Computed values

With r²SCAN, we obtain for amorphous Pd$_{80}$Si$_{20}$ with one Pd atom replaced by Hf (averaged over sites) (remark: a learned potential made the glass) a q$_{Bader}$(Hf) of 1.85 e, a volume of the Bader basin of Hf of 12.3 Å³, a μ(Hf) of 0 μB and a NN distance around Hf of 2.64 Å.

Calculations on the etch step (*O)SiF3 + HF(g) + NH3(g) → *OH + NH3(g) + SiF4(g) (HF breaking the last Si-O back bond, with NH3 as the proton's relay; once the site has reacted with 2 HF) on α-quartz SiO2(10-10) with 7.6 vicinal silanols per nm² (1.31 nm² cell) with r²SCAN+rVV10 (remark: not checked against measurements) yield an energy of reaction for infinitely separated reactants and products of -0.07 eV, a rxn energy (sep. reactants → sep. products, best site found) of -0.25 eV and a ΔE (separated reactants → adsorbed products) of -1.25 eV.

Calculations on polar Pca2₁ ZrO$_{2}$ with cation-site Sc and anion-site Cl fractions of 6.25% and 3.12% respectively (stress-free, single Zr$_{30}$Sc$_{2}$O$_{62}$Cl$_{2}$ special quasirandom structure, collective polarization reversal through the Pbcm intermediate with oxygen crossing the cation planes) with DFT-LDA (remark: the same calculation in r2SCAN+rVV10 missed its lab check; real films switch at far lower fields) yield an intrinsic coercive field from the maximum slope of the switching path, forward of 12.9 MV/cm and an intrinsic E$_{c}$ from the steepest slope of the path (backward) of 12.4 MV/cm.

Calculations on amorphous W$_{64}$B$_{20}$N$_{16}$ with one W atom replaced by Y (averaged over sites) with r²SCAN (remark: not checked against measurements; a learned potential made the glass) yield a substitution energy with bulk Y and bulk W as reference states of 0.65 eV.

Calculations on the gas-phase abstraction Ru(MeCp)2 + CH3 → Ru(cyclo[C(CH2)CHCHCHCH])(MeCp) + CH4 with transition-state theory with Eckart tunneling on ωB97M-V//ωB97X-D3(BJ) (remark: not checked against measurements) yield a log10(k$_{∞}$/cm³ molecule⁻¹ s⁻¹) at 100 °C of -18.0, a log10(k$_{∞}$/cm³ molecule⁻¹ s⁻¹) at 200 °C of -17.0, a log10(k$_{∞}$/cm³ molecule⁻¹ s⁻¹) at 300 °C of -16.3 and a log10(k$_{∞}$/cm³ molecule⁻¹ s⁻¹) at 400 °C of -15.8.

Calculations on a 5-layer stack of H-MoTe2 in AbA BcB AbA BcB CaC stacking (stacking written from the bottom layer up, anion sites capitalized) with r²SCAN+rVV10 (remark: not checked against measurements) yield a per-interface interlayer cohesive energy of 21.64 meV Å⁻², a potential step ΔV (upper minus lower vacuum) of -105.8 mV and an out-of-plane 2D polarization (positive upward) of -0.937 pC/m.

Calculations on the reaction Mo((CH3)3CN)Cl2* → Mo((CH3)3CN)Cl* + Cl* on Mo(110) with harmonic transition-state theory on optB88-vdW//rev-vdW-DF2 (remark: the same calculation in rev-vdW-DF2 missed its lab check on barriers; no saddle, as the path falls straight to the products) yield a base-10 logarithm of the per-site reverse rate constant in s⁻¹ at 300 °C and unit coverages of 6.8.

With r²SCAN on HSE06 geometries, we obtain for Ni at the Al position (Ni$_\text{Al}$) in α-aluminium oxide (R-3c) (charge -2, spin 1/2, about C1 symmetry, nucleus: O with 3 Al at 1.78 to 1.86 Å and 1 Ni at 1.98 Å, 1.98 Å from the atom with the most spin) (remark: in a test radical the isotropic part was over 25% off the all-electron value) an a$_{iso}$(¹⁷O) of -10.3 MHz and a ¹⁷O dipolar hyperfine coupling T (A∥ = a$_{iso}$ + 2T) of -2.97 MHz.

Calculations on gaseous W(CO)3 (name: tricarbonyltungsten) with B2GP-PLYP-D3(BJ)//ωB97X-D3(BJ) (remark: this method's mean absolute error is over its lab check's limit) yield an EA_ad of 1.85 eV.

With r²SCAN molecular dynamics, we obtain for one impact of a neutral 35 eV Ar atom on two-dimensional WSe$_{2}$ monolayer (θ = 0°, impact parameters 0.51 Å to the topmost Se and 1.48 Å to W 1.7 Å below the top, T = 0 K, depth z positive into the slab from the highest host atom, z < 0 above it) (remark: one trajectory, not a mean) a nearest-neighbor distance d$_{NN}$ of the projectile at 1 fs of 3.85 Å, a nearest-neighbor distance d$_{NN}$ of the projectile at 6 fs of 3.21 Å, a nearest-neighbor distance d$_{NN}$ of the projectile at 11 fs of 2.57 Å, a nearest-neighbor distance d$_{NN}$ of the projectile at 16.2 fs of 1.96 Å, a nearest-neighbor distance d$_{NN}$ of the projectile at 23.9 fs of 1.50 Å and a nearest-neighbor distance d$_{NN}$ of the projectile at 34.7 fs of 2.42 Å.

Calculations on Al in place of Si at the coincidence heterointerface of tetragonal MoSi$_{2}$(110) and Si-terminated zinc-blende (3C) SiC(111) (one impurity atom per 0.71 nm², near-coincidence match of 4:9 surface cells, in-plane rotation 0.1°, misfit accommodated by straining SiC -2% and -2.3%) with RPBE (remark: the same calculation in r2SCAN missed its lab check; an idealized interface, with no sites tried inside the SiC; includes a transfer of charge that parted faces wouldn't have) yield a ΔW$_{sep}$ per solute atom (Rice-Wang), solute on the SiC fracture surface, negative for embrittlement of -0.27 eV.

With RPBE//rev-vdW-DF2, we obtain for the reaction NiCp2* → Ni(cyclo[CCHCHCHCH])(Cp)* + H* on Ni/Si-terminated NiSi(111) precovered with 3.9 I per nm² (1.54 nm² surface supercell) a transition-state destabilisation relative to the clean surface, both energies referenced to the gas (positive = less stable) of 0.92 eV.

With DFT-LDA, we obtain for a perovskite CaTiO$_{3}$ supercell of 8 formula units with 1 Ti replaced by Mg and another 2 by Nb (most favorable arrangement found, cell and ions relaxed, space group P1, pseudo-cubic axes with a ≤ b ≤ c, monodomain fixed-strain response at 0 K) (remark: the same calculation in r2SCAN+rVV10 missed its lab check; the cell is polar, so this may be a frozen ferroelectric's response; r2SCAN+rVV10 overestimates undoped CaTiO3's permittivity) an effective dielectric constant along the b axis over a ±1 MV/cm field range of 110, an induced polarisation along the b axis at 1 MV/cm, in the stiffer sense of 9.47 μC/cm², an energy stored per unit volume in a 1 MV/cm field along the stiffer of the ±b directions of 3.96 J/cm³, an induced polarisation along the b axis at 1 MV/cm (softer polarity) of 9.76 μC/cm² and an energy storage density at 1 MV/cm along b, in the softer direction of 4.21 J/cm³.

With ωB97M-V//r²SCAN+rVV10, we obtain for trisilylamine adsorbed on hydroxylated hexagonal La2O3(0001), with 10.0 OH per nm² (coverage 0.83 per nm², intact) (remark: not checked against measurements; one of several forms of this termination; the surface is metastable, as it has a lower form; a bond of the surface opens) a binding energy to the surface (negative if bound) of -1.27 eV.

With rev-vdW-DF2, we obtain for the band of the bend of CH bonded to two C (the 5th highest in wavenumber of 9 such; 2 modes per cell) at the reacting site after the step Si-H* + SiPh(OMe)3 → Si-SiPh(OMe)2* + MeOH on Si(100)-(2×1), with one H on each dimer atom (1.2 nm² cell) (remark: not checked against measurements; the product may have lower forms) an absolute IR intensity A per cell (E-field perpendicular to the surface) of 0.0 km/mol.

With harmonic transition-state theory on RPBE//rev-vdW-DF2, we obtain for the reaction HCOOH* → HCO* + OH* on Ru(0001) precovered with 1.3 chd per nm² (1.59 nm² cell, chd: 1,3-cyclohexadiene) (remark: an adsorbed state may be short-lived; the search may have missed a lower arrangement of the layer) a base-10 logarithm of the per-site reverse rate constant in s⁻¹ at 300 °C and unit coverages of 5.6.